Computed values

Ta2WMo8 (C2/m) by EAM (force field) (remark: without LO-TO splitting) => highest zone-center phonon 255 cm-1
cubic ScHfCuGa (No. 216) by MACE-MPA-0 (machine-learned potential) (remark: without LO-TO splitting) => highest zone-center phonon 201 cm-1
rhombohedral CsClF₆ (No. 166) by PBEsol (remark: without LO-TO splitting) => highest zone-center phonon 608 cm-1
tetragonal HfNi₂B₂ (No. 139) by PET-OMat-S (machine-learned potential) (remark: without LO-TO splitting) => highest zone-center phonon 721 cm-1
tetragonal Ti₄AuZn (No. 123) by PET-OMat-S (machine-learned potential) (remark: without LO-TO splitting) => highest zone-center phonon 293 cm-1
tetragonal Y₅SbBi₄ (No. 87) by MACE-MPA-0 (machine-learned potential) (remark: without LO-TO splitting) => highest zone-center phonon 144 cm-1
tetragonal MnAu₃ (No. 139) by PBEsol (remark: without LO-TO splitting) => highest zone-center phonon 171 cm-1
Pt2AuGa2 (P4/mbm) by PET-MAD-S 1.6 (machine-learned potential) (remark: without LO-TO splitting) => highest zone-center phonon 233 cm-1
Ca2Pd6As3 (P-62m) by SevenNet-0 (machine-learned potential) (remark: without LO-TO splitting) => highest zone-center phonon 217 cm-1
tetragonal HfCoPt₂ (No. 139) by PET-OMat-S (machine-learned potential) (remark: without LO-TO splitting) => highest zone-center phonon 169 cm-1
cubic V₄SbSe₈ (No. 216) by PET-OMat-S (machine-learned potential) (remark: without LO-TO splitting) => highest zone-center phonon 316 cm-1
Co5Pt4 (I4/mmm) by PBEsol (remark: without LO-TO splitting) => highest zone-center phonon 263 cm-1
orthorhombic ZrIrGa₂ (No. 63) by PET-OMAD-S (machine-learned potential) (remark: without LO-TO splitting) => highest zone-center phonon 243 cm-1
monoclinic Ag₂GeTe₃ (No. 9) by PBEsol (remark: without LO-TO splitting) => highest zone-center phonon 224 cm-1
PdAuSnBi (P3m1) by PET-MAD-S 1.6 (machine-learned potential) (remark: without LO-TO splitting) => highest zone-center phonon 174 cm-1
trigonal Pt₂Pd₇ (No. 162) by MACE-MPA-0 (machine-learned potential) (remark: without LO-TO splitting) => highest zone-center phonon 184 cm-1